Calculations on pyridine adsorbed on α-quartz SiO2(10-10) with 7.6 vicinal silanols per nm² (molecular adsorption, coverage 0.76 nm⁻²) with rev-vdW-DF2//r2SCAN+rVV10 (remark: the same calculation in r2SCAN+rVV10 missed its lab check) yield a binding energy to the surface (negative if bound) of -0.78 eV.

With r2SCAN+rVV10, we obtain for acetylacetone (enol) adsorbed on GaN(10-10), with one NH2 on each top Ga and one H on each top N (coverage 1.01 per nm², intact) (remark: not checked against measurements; at best metastable, as a reacted form is lower in r2SCAN+rVV10) a binding energy to the surface (negative if bound) of -0.60 eV.

With optB88-vdW//rev-vdW-DF2, we obtain for BH$_{3}$* on N(CH$_{3}$)$_{2}$-precovered Mo(110), 2.7 N(CH$_{3}$)$_{2}$ nm⁻² (1.12 nm² surface supercell) (remark: the same calculation in rev-vdW-DF2 missed its lab check on clean surfaces) a ΔE$_{ads}$ (negative for stable adsorption) of -2.86 eV and a change in adsorption energy relative to the clean surface (positive = weaker binding) of -0.05 eV.

Calculations on clean monoclinic ZrO$_{2}$(001) substrate after PH$_{3}$ adsorption (molecular adsorption, coverage 0.93 nm⁻²) with HSE06-D3//r2SCAN+rVV10 (remark: not checked against measurements; the surface is metastable, as it has a lower form) yield a binding energy to the surface (negative if bound) of -0.96 eV.

With optB88-vdW//rev-vdW-DF2, we obtain for SiCl$_{4}$ adsorbed on the Si-terminated NbSi$_{2}$(10-12) surface pre-covered by 9.1 Cl nm⁻² (1.53 nm² surface supercell) (remark: the same calculation in rev-vdW-DF2 missed its lab check on clean surfaces; the surface itself rearranges; the layer rearranges into a lower form than its reference; the layer has a lower arrangement that the search missed; the search may have missed a lower arrangement of the layer; may include a further rebuilding of the surface) a ΔE$_{ads}$ (negative for stable adsorption) of -0.52 eV and a change in adsorption energy relative to the clean surface (positive = weaker binding) of 0.00 eV.

Calculations on HBr adsorbed on the bare (111) surface of Si in a (2×2) adatom plus rest-atom reconstruction (molecular adsorption, coverage 0.65 nm⁻²) with ωB97M-V//r2SCAN+rVV10 (remark: the same calculation in r2SCAN+rVV10 missed its lab check; at best metastable, as a reacted form is lower in r2SCAN+rVV10) yield a binding energy to the surface (negative if bound) of -0.17 eV.

With r2SCAN+rVV10//rev-vdW-DF2, we obtain for CH$_{3}$CH(CH$_{3}$)OH on (111)-oriented rhodium with a preadsorbed MeCp density of 1.9 × 10¹⁴ cm⁻² (1.57 nm² surface supercell) (remark: the same calculation in rev-vdW-DF2 missed its lab check on clean surfaces; the slab's lower magnetic state isn't used) a ΔE$_{ads}$ (negative for stable adsorption) of -0.85 eV.

Calculations on iridium acetylacetonate Ir(acac)3 on iridium (211) precovered with oxygen at 5.5 atoms/nm² (1.82 nm² cell, acac: acetylacetonate) with RPBE//rev-vdW-DF2 (remark: the same calculation in rev-vdW-DF2 missed its lab check on clean surfaces; the layer rearranges into a higher form than its reference, and a lower one may exist; the search may have missed a lower arrangement of the layer) yield a ΔE$_{ads}$ (negative for stable adsorption) of 1.40 eV and a change in adsorption energy relative to the clean surface (positive = weaker binding) of 1.74 eV.

With r2SCAN+rVV10//rev-vdW-DF2, we obtain for Al(CH$_{3}$CH(CH$_{2}$)CH$_{3}$)F$_{2}$(ads) on RuAl(110) terminated by a mixed Al/Ru layer (remark: the same calculation in rev-vdW-DF2 missed its lab check; the slab's lower magnetic state isn't used) a ΔE$_{ads}$ (negative for stable adsorption) of -2.21 eV and a formation energy relative to Al(s), CH$_{4}$(g), HF(g) and H$_{2}$(g) of -2.05 eV.

With r2SCAN+rVV10, we obtain for BCl$_{3}$ on alpha-Al$_{2}$O$_{3}$(0001) bearing 5.1 singly coordinated OH and 5.1 bridging OH per nm² (molecular adsorption, coverage 0.73 nm⁻²) (remark: not checked against measurements; at best metastable, as a reacted form is lower in r2SCAN+rVV10) a binding energy to the surface (negative if bound) of -1.38 eV.

Calculations on EtOH adsorbed on fluorinated bixbyite Y2O3(111), with 9.3 F per nm² (molecular adsorption, coverage 0.52 nm⁻²) with RPBE-D3//r2SCAN+rVV10 (remark: not checked against measurements; one of several forms of this termination) yield a binding energy to the surface (negative if bound) of -0.81 eV.

With optB88-vdW//rev-vdW-DF2, we obtain for NiCl2 adsorbed on Al-terminated Ni2Al3(10-11) (remark: the same calculation in rev-vdW-DF2 missed its lab check) a ΔE$_{ads}$ (negative for stable adsorption) of -5.55 eV and an energy of formation from Ni(s), HCl(g) and H$_{2}$(g) of -4.28 eV.

Calculations on atomic N adsorbed on fluorinated anatase TiO2(001), with 4.7 terminal F per nm² (adsorbate surface density 0.78 × 10¹⁸ m⁻²) with RPBE-D3//r2SCAN+rVV10 (remark: not checked against measurements; the real surface's reconstruction is left out; a bond of the surface opens) yield a binding energy to the surface (negative if bound) of -1.93 eV and an adsorption energy per half N$_{2}$ molecule consumed, free N$_{2}$ as reference of 3.13 eV.

Calculations on (allyl)(cyclopentadienyl)palladium adsorbed on bare Cu(111) (molecular adsorption, coverage 1.14 nm⁻²) with rev-vdW-DF2 (remark: the same calculation in r2SCAN+rVV10 missed its lab check; partly dissociated, with a bond stretched by over 18%) yield a binding energy to the surface (negative if bound) of -1.36 eV.

Calculations on Pt(PF$_{3}$)$_{4}$ on the (111) surface of platinum with RPBE//rev-vdW-DF2 (remark: the same calculation in rev-vdW-DF2 missed its lab check) yield a ΔE$_{ads}$ (negative for stable adsorption) of 0.34 eV and a formation energy relative to Pt(s), HF(g), PH$_{3}$(g) and H$_{2}$(g) of -5.21 eV.

Calculations on SiH2I2 adsorbed on Si-terminated tetragonal WSi2(112) precovered with 14.5 F per nm² (1.24 nm² cell) with RPBE//rev-vdW-DF2 (remark: the same calculation in rev-vdW-DF2 missed its lab check on clean surfaces; the surface itself rearranges; the layer rearranges into a lower form than its reference; may include a further rebuilding of the surface) yield a ΔE$_{ads}$ (negative for stable adsorption) of 0.28 eV and a change in adsorption energy relative to the clean surface (positive = weaker binding) of 0.10 eV.

With rev-vdW-DF2, we obtain for atomic Cl adsorbed on Ni-terminated δ-Ni2Si(100) (axes b < a < c) precovered with 13.4 Si per nm² (1.05 nm² cell) (remark: this method missed its lab check on clean surfaces; the surface itself rearranges) a ΔE$_{ads}$ (negative for stable adsorption) of -3.88 eV and a change in adsorption energy relative to the clean surface (positive = weaker binding) of -0.32 eV.

Calculations on Co(iPr-dad)2 adsorbed on Co/Si-terminated CoSi(100) precovered with 2.6 CH3 per nm² (1.56 nm² cell, iPr-dad: 1,4-diisopropyl-1,4-diazabutadiene) with rev-vdW-DF2 (remark: this method missed its lab check on clean surfaces; the program warned about an electronic state) yield a ΔE$_{ads}$ (negative for stable adsorption) of -1.76 eV and a change in adsorption energy relative to the clean surface (positive = weaker binding) of 0.40 eV.

With ωB97M-V//r2SCAN+rVV10, we obtain for MoCl$_{5}$ on an isolated h-BN monolayer (no support) (molecular adsorption, coverage 0.74 nm⁻²) (remark: not checked against measurements) a binding energy to the surface (negative if bound) of -0.62 eV.

With rev-vdW-DF2, we obtain for H$_{2}$ adsorbed on silicon-terminated PtSi(011) (lattice axes b < a < c) with a precoverage of 11.4 F per nm² (1.58 nm² surface supercell) (remark: this method missed its lab check on clean surfaces; the surface itself rearranges; the layer rearranges into a lower form than its reference; an adsorbed state may be short-lived; the search may have missed a lower arrangement of the layer; may include a further rebuilding of the surface; the layer is metastable) a ΔE$_{ads}$ (negative for stable adsorption) of -0.06 eV and a change in adsorption energy relative to the clean surface (positive = weaker binding) of -0.01 eV.

With rev-vdW-DF2//r2SCAN+rVV10, we obtain for OH adsorbed on bare GaSb(110) (coverage 0.63 per nm², intact) (remark: the same calculation in r2SCAN+rVV10 missed its lab check) a binding energy to the surface (negative if bound) of -2.88 eV.

Calculations on Si2Cl6 adsorbed on fluorinated rutile SnO2(110), with 4.7 terminal F and 4.7 bridging F per nm² (coverage 0.78 per nm², intact) with r2SCAN+rVV10 (remark: not checked against measurements; depends on the slab's thickness; at best metastable, as a reacted form is lower in r2SCAN+rVV10) yield a binding energy to the surface (negative if bound) of -0.64 eV.

Calculations on HCN adsorbed on Si-terminated Mo3Si(110) precovered with 11.8 N per nm² (1.35 nm² cell) with RPBE//rev-vdW-DF2 (remark: the same calculation in rev-vdW-DF2 missed its lab check on clean surfaces; the surface itself rearranges; the layer rearranges into a higher form than its reference, and a lower one may exist; the layer has a lower arrangement that the search missed; may include a further rebuilding of the surface) yield a ΔE$_{ads}$ (negative for stable adsorption) of -0.61 eV and a change in adsorption energy relative to the clean surface (positive = weaker binding) of 0.06 eV.

Calculations on Al(CH3CH(CH2)CH3)3 adsorbed on Al-terminated θ-CuAl2(001) precovered with 1.1 iPr-amd per nm² (1.83 nm² cell, iPr-amd: N,N'-diisopropylacetamidinate) with rev-vdW-DF2 (remark: this method missed its lab check on clean surfaces; an adsorbed state may be short-lived) yield a ΔE$_{ads}$ (negative for stable adsorption) of -0.84 eV.